First-principles data

Q: What does HSE06 give for O_i point defect near the interface of a-HfO2 on a-InGaZn4O7 (1.6 Å into the amorphous HfO2 from interface 2, bonded to 1 O at charge +2, bonded to 1 Hf + 1 In + 2 Zn at charge -2) (remark: one site in one model; the glass itself may hold the carrier; its depth differs with its charge; this method missed its lab check; includes rebonding)?
A: The unrelaxed trap level (+2 → +1, initial-state geometry) above the valence band top of amorphous InGaZn4O7 is 2.94 eV, the structural relaxation energy after vertical charging, q = +2 to q = +1 is 1.99 eV and the ΔQ (+2/+1) is 6.7 amu^½ Å.